transition-state theory on optB88-vdW//r²SCAN+rVV10 gives the reaction O-H* + Ru(acac)2(CO)2 → O-Ru(acac)(CO)2* + Hacac (Ru(acac)2(CO)2 = bis(acetylacetonato)dicarbonylruthenium) at a full inhibitor layer of acetic acid (bound by AcOH + OH* → C2H3O2* + H2O; 3.4 per nm²), less one molecule per cell, on amorphous SiO2 with 4.1×10¹⁴ OH/cm² (at a gas pressure of 10 Pa, in a 1.45 nm² simulation cell) (remark: not checked against measurements; one patch of a glass that a learned potential made; the slab has a lower form; with estimated vibrations) a log10 of the net rate per site in s⁻¹ at 150 °C, ignoring competing reactions of -4.7, a log10 of the net rate per site in s⁻¹ at 250 °C, ignoring competing reactions of -4.4 and a log10 of the net rate per site in s⁻¹ at 350 °C, ignoring competing reactions of -4.3.
HSE06 predicts that interstitial-type B defect in an electrode/dielectric/electrode stack of Mo(110) and amorphous Al2O3 (interface 1, 1.6 Å from the electrode's surface plane, 8.9×10¹³ /cm²) (remark: one site in one model; includes a wider rearrangement of the stack; not checked against measurements) has a formation energy at the electrode's Fermi level (against α-rhombohedral B) of 0.07 eV.
r²SCAN+rVV10 gives a short-circuited Pd(001)/KNbO3(001)/Pd(001) capacitor with a tetragonal P4mm film (16 cation planes thick, ending in NbO2 below and KO above, fcc Pd strained to fit the film, abrupt single-domain model, polarized toward the top interface) (remark: not checked against measurements; carriers spilled into the film in r2SCAN+rVV10, so barriers and fields reflect a pinned band edge, not the interface) an out-of-plane polarisation at the film centre normalised to the bulk value of 109 %.
CCSD(T)//ωB97X-D3(BJ) gives the gas-phase ligand exchange NbF5 + BCl3 → NbClF4 + BCl2F (remark: not checked against measurements; its basis overbinds saddles with such heavy atoms, so the barrier is probably too low) an enthalpy of activation at 298 K (singlet pathway, from separated reactants) of -5.9 kJ mol⁻¹.
PBEsol on HSE06 geometries gives interstitial Hf in diamond cubic Si (Fd-3m) (charge +1, spin 3/2, about Td symmetry, nucleus: Si with 4 Si at 2.34 to 2.46 Å and 1 Hf at 2.80 Å, 2.8 Å from the atom with the most spin, mean of 6 alike) (remark: the isotropic part lacks core polarization) a ²⁹Si Fermi contact term of -0.57 MHz and an anisotropic HF interaction constant b for ²⁹Si (defined by A∥ = a + 2b) of -3.18 MHz.
PBE0-D3(BJ)//ωB97X-D3(BJ) predicts that gaseous InH2 (name: indium dihydride) (remark: not checked against measurements) has a vertical ionization energy of 7.65 eV, an IE_ad of 6.71 eV, an EA_vert of 0.88 eV, an adiabatic electron affinity of 1.32 eV and a vertical electron detachment energy of the anion of 1.61 eV.
ωB97M-V//ωB97X-D3(BJ) predicts that the I⁻ + CClBrI⁺ ion-pair channel of gas-phase CClBrI2 under electron impact (remark: not checked against measurements) has a 0 K thermochemical limit for the reaction of 6.37 eV.
r2SCAN predicts that an In atom (bonded to 6 O at 2.13 to 2.55 Å) in low-density amorphous InGaZnO4 (5.53 g/cm³) (melt-quench model no. 1, without defects) (remark: such values missed their lab check, which had only other elements; a learned potential made the glass; the sign means little, as η is near 1) has a ¹¹⁵In quadrupole coupling C_Q (eQV_zz/h) of 163 MHz and an EFG asymmetry parameter η of 0.90.